First-principles data

r2SCAN+U gives Ni<sub>11</sub>O<sub>18</sub> (C2/m) (temperature: 300) a share of the heat-carrying phonons' scattering that is by four-phonon collisions at 300 K by the Boltzmann equation in r2SCAN+U of 3.6 % and a free path beyond which half of the heat is carried at 300 K by the Boltzmann equation in r2SCAN+U of 50.7 nm.
r2SCAN+U gives Nd2CuSbO7 (Imma) (temperature: 300) a share of the heat-carrying phonons' scattering that is by four-phonon collisions at 300 K by the Boltzmann equation in r2SCAN+U of 18.0 % and a free path beyond which half of the heat is carried at 300 K by the Boltzmann equation in r2SCAN+U of 29.4 nm.
r2SCAN+U predicts that 3R delafossite YCuO<sub>2</sub> (temperature: 300) has a share of the heat-carrying phonons' scattering that is by four-phonon collisions at 300 K by the Boltzmann equation in r2SCAN+U of 13.1 % and a free path beyond which half of the heat is carried at 300 K by the Boltzmann equation in r2SCAN+U of 132.3 nm.
r2SCAN+U predicts that KNaNi<sub>2</sub>O<sub>4</sub> (P1) (temperature: 300) has a share of the heat-carrying phonons' scattering that is by four-phonon collisions at 300 K by the Boltzmann equation in r2SCAN+U of 12.0 % and a free path beyond which half of the heat is carried at 300 K by the Boltzmann equation in r2SCAN+U of 6.4 nm.